formula & case & functional & remark & mean cation Bader charge in cation layer 1 (counted from the polarization's positive face) [e] & mean cation Bader charge in cation layer 2 (counted from the polarization's positive face) [e] & mean cation Bader charge in cation layer 3 (counted from the polarization's positive face) [e] & mean cation Bader charge in cation layer 4 (counted from the polarization's positive face) [e] \\
\hline
free-standing HfO2 slab (parent phase: polar orthorhombic Pca21, orientation: (011), cation layers: 4) & polar axis [001], adsorbed species: OH⁻ (positive face) and H⁺ (negative face), 1 each per 37 Å² & r2SCAN+rVV10 & not checked against measurements & 2.61 & 2.63 & 2.66 & 2.59 \\